Simulation summary

crystal & system & functional & remark & result \\
\hline
an antiparallel bilayer of ZrSe2 sliding from AbC AcB to AbC BaC stacking & at +2% biaxial strain, sites lettered from the bottom, anions in capitals & r²SCAN+rVV10 & not checked against measurements & interlayer shear strength 236 MPa; monolayer C$_{11}$^2D 63.9 N/m; monolayer C$_{12}$^2D 9.6 N/m \\
a parallel bilayer of WSe2 sliding from AbA BcB to AbA CaC stacking & at +4% biaxial strain, sites lettered from the bottom, anions in capitals & r²SCAN+rVV10 & not checked against measurements & interlayer shear strength 426 MPa; monolayer C$_{11}$^2D 99.5 N/m; monolayer C$_{12}$^2D 20.7 N/m \\
bilayer of H-MoSTe (S-Mo-Te from the bottom) on WSe2 sliding from AbA BaB to AbA CbC stacking & registry given bottom first, anions in caps, strained to a shared lattice constant a & LDA & not checked against measurements & peak interlayer shear stress on sliding from AbA BaB stacking 620 MPa \\
parallel WS$_2$ bilayer whose stacking order changes from AbA BcB to AbA CaC as one layer slides over the other & ε$_{xx}$ = ε$_{yy}$ = +1%, atomic planes listed from the bottom, A/B/C for anions and a/b/c for cations & r²SCAN+rVV10 & not checked against measurements & interlayer shear strength 441 MPa; monolayer C$_{11}$^2D 148.1 N/m; monolayer C$_{12}$^2D 33.2 N/m \\
parallel bilayer of CdI2-type PbCl2 on InSe sliding from AbbA BcA to AbbA CaB stacking & registry given bottom first, anions in caps, strained to a shared lattice constant a & LDA & not checked against measurements & peak interlayer shear stress (out of AbbA CaB stacking) 392 MPa \\